Calculated properties

* Zr2N2Se (No. 194), holes: HSE06 + spin-orbit coupling Seebeck coefficient at 300 K (doping 1e+18 per cm³) 456 μV/K, Seebeck coefficient at 300 K (doping 1e+19 per cm³) 265 μV/K, Seebeck coefficient at 300 K (doping 1e+20 per cm³) 107 μV/K, Seebeck coefficient at 300 K (doping 1e+21 per cm³) 39 μV/K
* Sn3As2Te2S4 (R-3m), electrons: r²SCAN + spin-orbit coupling (remark: The undoped crystal's own electrons and holes change the coefficient by 10 μV/K or more up to 10¹⁸ per cm³ at 300 K, up to 10¹⁹ at 600 K and up to 10²⁰ at 900 K, and the second set's often at heavier doping and lower temperature too. Those values, of which some even have their sign reversed, hang on the gap, and on giving electrons and holes the same relaxation time. r2SCAN usually makes a gap too narrow. HSE06 gives these bands a gap of 0.18 eV) Seebeck coefficient at 300 K (doping 1e+18 per cm³) 2 μV/K
* ordered Ba1.5Ca0.5TiO4 (No. 164), electrons: HSE06 + spin-orbit coupling Seebeck coefficient at 300 K (doping 1e+18 per cm³) -406 μV/K, Seebeck coefficient at 300 K (doping 1e+19 per cm³) -215 μV/K, Seebeck coefficient at 300 K (doping 1e+20 per cm³) -66 μV/K, Seebeck coefficient at 300 K (doping 1e+21 per cm³) -55 μV/K
* BiTeSe3 (No. 11), electrons: r²SCAN + spin-orbit coupling (remark: The undoped crystal's own electrons and holes change the coefficient by 10 μV/K or more up to 10²¹ per cm³ at 300 K, up to 10²¹ at 600 K and up to 10²¹ at 900 K, and the second set's often at heavier doping and lower temperature too. Those values hang on the overlap, and on giving electrons and holes the same relaxation time. r2SCAN can close a real gap. HSE06 gives these bands no gap) Seebeck coefficient at 300 K (doping 1e+18 per cm³) 0 μV/K, Seebeck coefficient at 300 K (doping 1e+19 per cm³) 0 μV/K, Seebeck coefficient at 300 K (doping 1e+20 per cm³) -1 μV/K, Seebeck coefficient at 300 K (doping 1e+21 per cm³) -3 μV/K
* ordered W0.75Mo0.25S2 (No. 187), holes: r²SCAN + spin-orbit coupling (remark: The undoped crystal's own electrons and holes change the coefficient by 10 μV/K or more up to 10¹⁸ per cm³ at 900 K, and the second set's often at heavier doping and lower temperature too. Those values hang on the gap, and on giving electrons and holes the same relaxation time. r2SCAN usually makes a gap too narrow. HSE06 gives these bands a gap of 1.29 eV) Seebeck coefficient at 300 K (doping 1e+19 per cm³) 247 μV/K, Seebeck coefficient at 300 K (doping 1e+21 per cm³) 40 μV/K
* beta-tin(II) pyrophosphate (No. 2), electrons: r²SCAN + spin-orbit coupling Seebeck coefficient at 300 K (doping 1e+21 per cm³) 5 μV/K
* Bi2Ge3S6 (No. 12), holes: r²SCAN + spin-orbit coupling (remark: The undoped crystal's own electrons and holes change the coefficient by 10 μV/K or more up to 10¹⁸ per cm³ at 300 K, up to 10¹⁹ at 600 K and up to 10²⁰ at 900 K, and the second set's often at heavier doping and lower temperature too. Those values, of which some even have their sign reversed, hang on the gap, and on giving electrons and holes the same relaxation time. r2SCAN usually makes a gap too narrow. HSE06 gives these bands a gap of 0.38 eV) Seebeck coefficient at 300 K (doping 1e+21 per cm³) 19 μV/K
* magnesium telluride (No. 160), electrons: HSE06 + spin-orbit coupling Seebeck coefficient at 300 K (doping 1e+20 per cm³) -41 μV/K